{"formula": "amorphous InGaZnO4 (cooled at 270 K/ps)", "case": "O atom (neighbours Ga at 1.90 Å (which has 5 O), Ga at 2.00 Å (5 O), In at 2.16 Å (4 O); 3.54 Å from the defect) at an O vacancy with one H 3.7 Å away (charge 0; as H on metal; the missing O was bonded to 2 In and 1 Ga; the metals nearest to the vacant site are In at 2.0 Å, Zn at 2.2 Å, Zn at 2.6 Å, Zn at 2.7 Å and Ga at 2.9 Å)", "xc": "HSE06 on r2SCAN geometries", "remark": "a learned potential made the glass; it may ionize in a larger cell", "net s spin on the atom (in its PAW sphere) [electrons]": 0.008, "net p spin on the atom (in its PAW sphere) [electrons]": 0.054}